PBEsol run on rhombohedral LAO, tin replacing aluminum (Sn_Al), 1 in 8 finished: substitutional energy = 7.20 eV
PET-MAD-S 1.6 (machine-learned potential) run on Y8SiAs4S3 (space group R-3m), Sb substituting for As (site 1 of 2), 1 in 8 finished: substitutional energy = 1.03 eV
HSE06 run on AgCu2O4 (space group C2/c, monoclinic), zinc replacing copper (Zn_Cu), 1 in 8 finished: substitutional energy = -1.04 eV
HSE06 run on SrZn3Ga (space group I4mm, tetragonal), tin replacing gallium (Sn_Ga), 1 in 5 finished: substitutional energy = -0.21 eV
PET-OMat-S (machine-learned potential) run on ruthenium(III) iodide (space group P63/mcm, hexagonal), iron replacing ruthenium (Fe_Ru), 1 in 6 (remark: doubtful: it includes the strain energy of another functional's geometry) finished: substitutional energy = -0.20 eV
rVV10 run on TiSTe (space group P2/m, monoclinic), selenium replacing tellurium (Se_Te), 1 in 8 finished: substitutional energy = -0.61 eV
HSE06 run on Mg4NiZn (space group Fmmm, orthorhombic), gallium replacing zinc (Ga_Zn), 1 in 4 finished: substitutional energy = -0.28 eV
HSE06 run on Ti2TaMn (space group P4/mmm, tetragonal), molybdenum replacing titanium (Mo_Ti), 1 in 16 finished: substitutional energy = 0.35 eV
LAK run on titanium(IV) sulfide (space group I41/amd, tetragonal), aluminum replacing titanium (Al_Ti), 1 in 8 (remark: doubtful: it includes the strain energy of another functional's geometry) finished: substitutional energy = 2.39 eV
r²SCAN+rVV10 run on La2Pt4AlSi3 (space group C222, orthorhombic), lead replacing silicon (Pb_Si) (4-fold site), 1 in 9 (remark: doubtful: it includes the strain energy of another functional's geometry) finished: substitutional energy = 1.37 eV
BEEF-vdW run on Ru2B3 (space group P63/mmc, hexagonal), sodium replacing ruthenium (Na_Ru), 1 in 16 (remark: doubtful: it includes the strain energy of another functional's geometry) finished: substitutional energy = 5.04 eV
r²SCAN run on Zr2TaSe6 (space group P-1, triclinic), arsenic replacing selenium (As_Se) (next to 2 Ta and 1 Zr), 1 in 24 (remark: doubtful: it includes the strain energy of another functional's geometry) finished: substitutional energy = 1.18 eV